When Pd4SiGe3 (space group P2_1/m, no. 11) (at 6 GPa) is calculated with DFT-LDA, the theoretical band gap is 0.00 eV.

When MnNbSb2 (space group P-3m1) is calculated with PET-OMat-S (machine-learned potential), the elastic constant C44 is 103.9 GPa, the Poisson's ratio (Hill average) is 0.257, the longitudinal speed of sound in a polycrystal is 4.464 km/s, the transverse speed of sound in a polycrystal is 2.552 km/s and the elastic Debye temperature is 306.2 K.